crystal & symmetry & method & heat of formation [eV per atom] \\
\hline
CoAuAl & P3m1 & SevenNet-0 (machine-learned potential) & -0.09 \\